strained cells' levels (r2SCAN, without spin-orbit coupling) predicts that Ge3NaP3 in Pmc2_1, No. 26 (temperature: 300, bands: hse06, carriers: holes, doping: 19) has a deformation potential constant for holes of 1.2 eV.

strained cells' levels (r2SCAN, without spin-orbit coupling) predicts that CaBiTe4 in P-3m1 (temperature: 600, bands: hse06, carriers: holes, doping: 19) has a deformation potential constant for holes of 3.1 eV.

strained cells' levels (r2SCAN, without spin-orbit coupling) predicts that In3Li3Ni4PbTiZr3 in Cm, No. 8 (temperature: 300, bands: hse06, carriers: holes, doping: 19) has a deformation potential constant for holes of 1.8 eV.

strained cells' levels (r2SCAN, without spin-orbit coupling) predicts that rutile tin dioxide in P4_2/mnm, No. 136 has a deformation potential constant for holes of 1.5 eV.

strained cells' levels (r2SCAN, without spin-orbit coupling) gives SnTe3Zr in Fddd, No. 70 (temperature: 600, bands: hse06, carriers: holes, doping: 19) a deformation potential constant for holes of 2.3 eV.

strained cells' levels (r2SCAN, without spin-orbit coupling) gives 3R-copper indium oxide a deformation potential constant for holes of 1.3 eV.

strained cells' levels (r2SCAN, without spin-orbit coupling) gives Cu4O5W in I-4, No. 82 (temperature: 600, bands: hse06, carriers: holes, doping: 19) a deformation potential constant for holes of 1.9 eV.

strained cells' levels (r2SCAN, without spin-orbit coupling) gives CsBiSb in C2/m (temperature: 600, bands: hse06, carriers: holes, doping: 19) a deformation potential constant for holes of 0.6 eV.

strained cells' levels (r2SCAN, without spin-orbit coupling) predicts that CdGe7Te8 in R3m, No. 160 (temperature: 600, bands: hse06, carriers: holes, doping: 19) has a deformation potential constant for holes of 3.4 eV.

strained cells' levels (r2SCAN, without spin-orbit coupling) predicts that BiNaSeTe in R3m, No. 160 (temperature: 900, bands: hse06, carriers: holes, doping: 19) has a deformation potential constant for holes of 1.5 eV.

strained cells' levels (r2SCAN, without spin-orbit coupling) gives Ba3Th3Au6Sb8 in R3 (temperature: 300, bands: hse06, carriers: holes, doping: 19) a deformation potential constant for holes of 0.8 eV.

strained cells' levels (r2SCAN, without spin-orbit coupling) predicts that IrZnIn2 in P42/mnm (temperature: 600, bands: hse06, carriers: holes, doping: 19) has a deformation potential constant for holes of 1.8 eV.